DFT results

Compound; Space group; Method; Reflectance at a wavelength of 450 nm [%]; Reflectance at a wavelength of 550 nm [%]; Reflectance at a wavelength of 633 nm [%]; Reflectance at a wavelength of 650 nm [%]
lanthanum cobalt silicide La5CoSi2; Pbam; r2SCAN; 53; 52; 51; 50
La2RhPd3Sn4 intermetallic; P-4m2; r2SCAN; 35; 52; 54; 55